Computed values

[DFT-HSE06] Sr2PtAl (space group R3m): elastic Debye temperature = 116.7 K
[DFT-PBEsol] CaMgYWO6 (space group #8): elastic Debye temperature = 486.4 K
[DFT-PBEsol] HgSnCl6 (space group #148): elastic Debye temperature = 153.4 K
[DFT-PBEsol] SrZn2Cl4F2 (space group #12): elastic Debye temperature = 226.8 K